Computed values

| Crystal | Space group | System | Theory | Remark | Result |
|---|---|---|---|---|---|
| Os2Al3 | I4/mmm | free-standing (110) nanofilm (thickness 0.44 nm), 2 atomic layers | PBEsol on rescaled r²SCAN geometries | not checked against measurements | energy ΔE above the bulk crystalline phase (T = 0 K) 0.905 eV per atom; effective surface energy γ_eff at 0 K (excess energy per nominal area) 2.33 J m⁻² |
| fluorinated monoclinic HfO2(001) surface with 7.6 bridging F atoms per nm² | - | surface Hf atom (bonded to 4 O and 2 F, and to N of the adsorbate; 0.9 Å below the adsorbate-free surface's top heavy atom) beside intact adsorbed SiMe2(NMe2)2, coverage 0.95 per nm² | r²SCAN ΔSCF on r²SCAN+rVV10 geometries | its lab check passed, but had no case like this; one of several forms of this termination; the surface is metastable, as it has a lower form; less sure for a transition metal in a compound | Hf 4f7/2 BE shift from the substrate signal 0.09 eV; initial-state contribution to the Hf 4f7/2 core-level shift relative to the substrate peak -0.04 eV; final-state component of the Hf 4f7/2 CLS (referenced to the substrate line) 0.13 eV |
| reaction of Pt(CH3)2(CO)2 with HI to form Pt(CH3)I(CO)2 and CH4 in the gas phase | - | - | ωB97M-V//ωB97X-D3(BJ) | this method missed its lab check on activation energies | activation enthalpy at 298 K relative to the separated reactants on the singlet surface 64.4 kJ mol⁻¹ |
| Cu | Fm-3m | randomly placed W atoms on Cu sites, 2.9 per 100 lattice sites | PBEsol | - | minimum W–W nearest-neighbor distance 2.43 angstrom; minimum interatomic distance r_min for W-Cu pairs 2.52 angstrom; minimum Cu–Cu nearest-neighbor distance 2.44 angstrom |